When La4Ga2C in I4/mmm is calculated with r2SCAN, the interband ε2 (3 eV) is 11 and the interband ε2 (5 eV) is 5.0.
When Zr2Tc in Cmcm is calculated with r2SCAN, the interband ε2 (0.5 eV) is 57, the interband ε2 (0.75 eV) is 44, the interband ε2 (1 eV) is 31, the interband ε2 (1.25 eV) is 27, the interband ε2 (1.5 eV) is 23 and the interband ε2 (2 eV) is 22.